Calculated properties

- IrRuLaB$_{2}$ (No. 119), Mn substituting for Ru, 20% Mn: DFT-PBEsol density of states within about 0.4 eV of the Fermi energy 0.487 states/eV per atom
- Rb$_{2}$Sb$_{2}$Al$_{2}$O$_{7}$ (No. 164), Cl substituting for O (5-fold site), 1 in 14: DFT-HSE06 substitution energy E$_{sub}$ 2.8 eV
- ordered Sc$_{0.25}$Ga$_{0.5}$Al$_{0.25}$N (No. 40): MACE-MPA-0 (machine-learned potential) average volume per atom 12 A^3/atom
- ferric oxide (Fe$_{2}$O$_{3}$) (No. 167): DFT-PBEsol (remark: doubtful: the run may have ended in a false, metastable or unconverged electronic or spin state) total magnetic moment per atom 0.4 μ_B/atom; vs expt.: saturation moment per atom = 0.002 μB (α (hematite), in a saturating field, along perpendicular to [111], weak ferromagnetic moment of canted antiferromagnet)
- In$_{2}$Mg$_{2}$Ca$_{3}$, film with its surfaces parallel to the (001) planes, about 10 Å thick (on the ordered crystal's own axes): DFT-r2SCAN density of states within about 0.2 eV of the Fermi energy 0.568 states/eV per atom
- PdZn8 (I4/mmm), Mg substituting for Zn (next to 2 Pd and 10 Zn), 1 in 24: DFT-HSE06 density of states within about 0.4 eV of the Fermi energy 0.218 states/eV per atom
- ordered FePd$_{6}$Zn$_{0.5}$Hg$_{0.5}$ (No. 139): DFT-PBEsol total magnetic moment per atom 0.5 μ_B/atom
- FeCo (No. 221), (1 1 0) slab, 4.0 Å film: PBEsol+DMFT largest long-lived d-shell local moment in the paramagnetic state 2.558 Bohr magnetons, maximum instantaneous local moment of a d shell 2.770 Bohr magnetons